DFT results

According to r2SCAN on r2SCAN+rVV10 geometries, a surface Cu atom (bonded to H and 11 Cu; 1.0 Å below the adsorbate-free surface's top heavy atom) beside the adsorbed product of the step N2H4 → NHNH2* + H* (N2H4 dissociates at a bond to H) on clean Cu(110) surface (adsorbed at an areal density of 0.93/nm²) (remark: the product may have lower forms) has a ground-state Bader charge of Cu of 0.08 e and a Q$_{Bader}$ of Cu (final state, incl. core-hole charge) of 0.60 e.
According to r2SCAN on r2SCAN+rVV10 geometries, a surface Cu atom (bonded to O; 2.8 Å below the adsorbate-free surface's top heavy atom) beside reacted Si2Cl6 (split into Cl4Si2 (on Cu and O) and 2 × Cl (on Cu)) on clean Cu$_2$O(111) slab (adsorbed at an areal density of 0.81/nm²) (remark: another termination may be more stable; the surface is metastable, as it has a lower form; other products may be lower) has a ground-state Bader charge of Cu of 0.28 e.
At the r²SCAN level, Al on Hf's site next to interstitial Cu in monoclinic HfO2 in P21/c (charge 0, atom: Cu with 5 O at 1.99 to 2.21 Å, 1 Al at 2.42 Å and 2 Hf at 2.80 to 2.82 Å, part of the defect) shows a ground-state Bader charge of Cu of 0.64 e.
At the r2SCAN (VASP) level, Cu solute atom at an Al lattice site, coherent TB on (111), in Al$_3$Sc (scandium trialuminide) in Pm-3m (twinned by reflection) shows a net atomic charge of Cu from Bader analysis, site nearest the fault plane of -1.1 e, a minimum Cu–Al separation for the site nearest the fault plane of 2.645 Å, an off-center displacement of Cu at the site closest to the fault plane of 0.04 Å, a Bader charge of Cu far from the fault of -0.9 e, a shortest nearest-neighbour distance d(Cu–Al) at a site remote from the fault of 2.810 Å and an off-site shift Δr(Cu) at a site remote from the fault of 0.02 Å.
According to r²SCAN, vacancy-mediated migration of copper in Ag (metallic silver) in Fm-3m (substituting for Ag, as a complex with a vacant Ag site) has a Bader atomic charge of copper in the transition-state configuration of 0.13 e, a m_Cu at the TS of 0 μB, a transition-state relaxation volume of -7.5 Å³ and a minimum Cu-Ag distance at the transition state of 2.56 Å.
At the r²SCAN level, Ga on Al's site next to interstitial Cu in α-Al2O3 in R-3c (charge +1, atom: Cu with 6 O at 2.05 to 2.07 Å and 2 Al at 2.18 to 2.20 Å, part of the defect) shows a ground-state Bader charge of Cu of 0.54 e.
According to r²SCAN, Cu on Co's site in Co in Fm-3m (108-site supercell) has a QTAIM atomic charge q(Cu) of -0.15 e, a shortest copper-cobalt distance of 2.50 Å, a Cu off-site displacement of 0.00 Å, a number of nearest neighbors of the Cu atom of 12, a defect relaxation volume of 0.2 Å³ and an average principal value of the force-dipole tensor of 0.3 eV.